ωB97M-V/SMD//B3LYP-D4 gives the Si-C bond-breaking step in the aqueous etch of Si(OSiH₃)(OH)₂-CH₃ (low-k organosilicate glass cluster model) by two HF (3 further explicit waters, etchant at 1 mol/L, its parts already together, an alternative to the lowest path found, associative path) (remark: this method missed its lab check) a Gibbs free energy of activation ΔG‡ at 25 °C for the greatest climb from the reactants or any previously reached minimum of 173.5 kJ/mol.

r²SCAN gives a carbon antisite on the silicon site neighboring titanium replacing silicon in 4H-SiC (4H polytype, charge 0, on the Si site with 4 C at 1.88 to 1.89 Å) (remark: such values missed their lab check) a C 1s XPS binding energy shift from the pristine host (initial-state approximation, one atom 1.0 Å away from the defect center) of 0.36 eV, a C 1s XPS binding energy shift from the pristine host (initial-state approximation, one atom 1.5 Å away from the defect center) of 3.56 eV, a C 1s XPS binding energy shift from the pristine host (initial-state approximation, one atom 2.2 Å away from the defect center) of 0.83 eV, a C 1s XPS binding energy shift from the pristine host (initial-state approximation, one atom 2.3 Å away from the defect center) of 0.77 eV, a C 1s XPS binding energy shift from the pristine host (initial-state approximation, one atom 2.5 Å away from the defect center) of -0.29 eV and a C 1s XPS binding energy shift from the pristine host (initial-state approximation, one atom 2.6 Å away from the defect center) of -0.33 eV.

GGA-PBEsol predicts that wurtzite ZnO with 8.33% Cd on the cation sublattice ((0001) film at -1% biaxial strain, one quasi-random Zn44Cd4O48 cell) (remark: not checked against measurements; the gap is narrow, which makes responses unsure) has an open-circuit LA velocity along c, v_L^D of 6.33 km s⁻¹.

ωB97M-V/SMD//B3LYP-D4 gives the reaction of Si(OH)₃–OSi(OH)₃ (model compound for SiO₂) with H₃PO₄ and the H₃O⁺ ion that cleaves the Si–O linkage in water (3 further explicit waters, etchant at 1 mol/L, its parts already together, associative path) (remark: this method missed its lab check) a gas-phase electronic contribution to ΔG‡ at 25 °C of -29.2 kJ/mol, a solvation contribution to the Gibbs free energy of activation (implicit solvent, 25 °C) of 23.4 kJ/mol, a zero-point energy contribution to the Gibbs free energy of activation at 25 °C of 11.7 kJ/mol and a thermal enthalpy component of the free energy barrier at 25 °C of -7.6 kJ/mol.

ωB97M-V/SMD//B3LYP-D4 predicts that the first transition state of Mo-O bond breaking in the aqueous etching of MoO₃ by HF (modeled with the MoO₂(OH)-OMoO₂OH cluster) (6 further explicit waters, etchant at 1 mol/L, a path on which the metal first binds the new group; at this point: Mo-F forms and H transfer) has a Mo–O(leaving group) Wiberg bond index of 0.81, a q_IAO(central Mo) of 1.89 e, an IAO-derived partial atomic charge on the O being displaced of -0.80 e and a WBI of the forming Mo–F bond of 0.07.

DD-PBE0 on HSE06 geometries gives aluminum replacing hafnium neighboring yttrium replacing hafnium in monoclinic HfO₂ (P2₁/c) (charge -1, spin 1/2, about C1 symmetry, nucleus: Al with 6 O at 1.85 to 2.16 Å, part of the defect, 1.88 Å from the atom with the most spin) (remark: this charge is never the stable one) a quadrupole coupling constant C_Q(²⁷Al) of -3.38 MHz and a local spin population from Voronoi analysis of -0.005 electrons.

PBEsol on r²SCAN geometries gives interstitial Sn in H-free amorphous SiOC at 9% C (mean over cells' lowest sites) (remark: not checked against measurements; the glass is a bond-switching model) a transition level ε(2+/0) measured from the VBM of 1.85 eV.

r²SCAN predicts that a gold interstitial defect in MoN (Pnma) (remark: not checked against measurements; the perfect host can distort, which makes this less sure; it pushes an atom of N off its site) has a heat of solution of Au from bulk gold of 9.55 eV.

r²SCAN+rVV10//rev-vdW-DF2 gives Cp adsorbed on Al/Cu-terminated η2-CuAl(001) (axes b < c < a) (remark: the same calculation in rev-vdW-DF2 missed its lab check) an E_f (vs. CH₄(g), H₂(g)) of 5.51 eV.

HSE predicts that F on O's site next to Si on Zr's site in monoclinic ZrO2 (P21/c) (charge 0, spin 1/2, on the O site with 4 Zr at a mean 2.21 Å, about C1 symmetry) (remark: this charge is never the stable one) has a spin population summed over all F atoms of 0.05 electrons, a spin population summed over all O atoms of 0.30 electrons, a spin population summed over all Si atoms of 0.61 electrons and a spin population summed over all Zr atoms of 0.04 electrons.

LDA predicts that Hf₀.₅Zr₀.₅O₂ in the monoclinic P21/c phase, anion-codoped with N (1.56% of anion sites) and F (1.56% of anion sites) (stress-free, one quasi-random Hf16Zr16O62NF cell) (remark: not checked against measurements) has a total energy relative to the ferroelectric orthorhombic phase (Pca21) of -46.6 meV per formula unit.

PBEsol ΔSCF on r²SCAN+rVV10 geometries predicts that an N atom (in C2H6N; bonded to 2 C, and to 2 Ta of the surface) of the adsorbed product of the step Hf(NMe2)4 → Hf(NMe2)3* + NMe2* on clean Ta(110) surface (coverage 0.81 per nm²) (remark: not checked against measurements; the product may have lower forms) has a work-function-corrected N 1s BE shift (adsorbate-free surface Φ added) relative to N bonded to 2 C and Hf in gas-phase TDMAHf of 0.50 eV.